Simulation summary

## PdPtFe2 (space group Pmmm), (110)-oriented surface, 8.7 Å thick film
revPBE results
remark: doubtful: it includes the strain energy of another functional's geometry
surface energy: 1.5 J/m2

## BN (space group F-43m), (110) surface, 11.5 Å film
DFT (r2SCAN) results
mean distance to the nearest neighbour: 1.528 Å
distance between the film's outermost nuclei: 10.21 Å
shortest distance between two atoms: 1.453 Å